r²SCAN+rVV10 shifted to the HSE06 gap gives Cs2Ag2TiTe4 (C222) a refractive index for 589 nm light polarised parallel to the a-axis of 3.14, a refractive index along the b axis at 589 nm of 3.01 and a refractive index at 589 nm for light polarized along c of 3.00.
r²SCAN+rVV10 shifted to the HSE06 gap gives LaHoH2I4 (P-6m2) a RI at 589 nm (polarization ⊥ c) of 2.36 and a refractive index at 589 nm for light polarized along c of 2.33.
r²SCAN shifted to the HSE06 gap gives monoclinic NaCaZnScSi4O12 (C2) a n(589 nm) at 26° from c of 1.69, a refractive index along the b axis at 589 nm of 1.71 and a n(589 nm) at 42° from the a axis of 1.72.
r²SCAN shifted to the HSE06 gap predicts that monoclinic CuBeGaSe3 (Cm) has a refractive index along the b axis at 589 nm of 2.90, a n(589 nm) at 51° from the a axis of 2.90 and a n(589 nm) at 25° from c of 2.97.
r²SCAN+U shifted to the HSE06 gap predicts that monoclinic RbUBr5 (C2/c) has a n(589 nm) at 13° from c of 1.75, a refractive index along the b axis at 589 nm of 1.81 and a n(589 nm) at 37° from the a axis of 1.83.
r²SCAN+rVV10 shifted to the HSE06 gap predicts that C17H12ClNO5 (P-1) has a refractive index for 589 nm light polarised at an angle of 22° to the b-axis of 1.66, a n(589 nm) at 38° from the a axis of 1.83 and a n(589 nm) at 40° from c of 2.04.
r²SCAN+U shifted to the HSE06 gap gives Ba2CaV2Si4O14 (P1) a n(589 nm) at 31° from the a axis of 1.71, a refractive index for 589 nm light polarised at an angle of 37° to the b-axis of 1.73 and a n(589 nm) at 34° from c of 1.80.
r²SCAN shifted to the HSE06 gap gives orthorhombic K2SrF4 (Pbam) a refractive index for 589 nm light polarised parallel to the a-axis of 1.40, a refractive index along the b axis at 589 nm of 1.40 and a refractive index at 589 nm for light polarized along c of 1.41.
r²SCAN shifted to the HSE06 gap gives orthorhombic CsSiH5 (Imma) a refractive index for 589 nm light polarised parallel to the a-axis of 1.93, a refractive index along the b axis at 589 nm of 1.78 and a refractive index at 589 nm for light polarized along c of 1.83.
r²SCAN shifted to the HSE06 gap gives orthorhombic RbC3O3N7 (Pca2_1) a refractive index for 589 nm light polarised parallel to the a-axis of 1.80, a refractive index along the b axis at 589 nm of 1.85 and a refractive index at 589 nm for light polarized along c of 1.70.
r²SCAN shifted to the HSE06 gap predicts that triclinic Rb2Mo2O7 (P-1) has a n(589 nm) at 39° from the a axis of 1.86, a refractive index for 589 nm light polarised at an angle of 21° to the b-axis of 1.96 and a n(589 nm) at 54° from the a axis of 1.97.
r²SCAN shifted to the HSE06 gap gives monoclinic Ce2PuTaN6 (P2_1/c) a n(589 nm) at 13° from c of 3.97, a n(589 nm) at 48° from the a axis of 4.21 and a refractive index along the b axis at 589 nm of 4.28.
r²SCAN+rVV10 shifted to the HSE06 gap predicts that triclinic C12H15Br3 (P-1) has a n(589 nm) at 19° from the a axis of 1.75, a n(589 nm) at 42° from c of 1.94 and a refractive index for 589 nm light polarised at an angle of 25° to the b-axis of 1.95.
r²SCAN shifted to the HSE06 gap predicts that Y4(Te4O10)(SO4)4 (P-1) has a refractive index for 589 nm light polarised at an angle of 29° to the b-axis of 1.74, a n(589 nm) at 19° from the a axis of 1.80 and a n(589 nm) at 13° from c of 1.84.
r²SCAN shifted to the HSE06 gap gives AgGaGeS4 (I-4) a RI at 589 nm (polarization ⊥ c) of 2.53 and a refractive index at 589 nm for light polarized along c of 2.47.
r²SCAN+U shifted to the HSE06 gap gives monoclinic Sr3YFe2O8 (Cm) a refractive index at 589 nm for light polarized along c of 1.92, a refractive index along the b axis at 589 nm of 2.02 and a refractive index for 589 nm light polarised parallel to the a-axis of 2.27.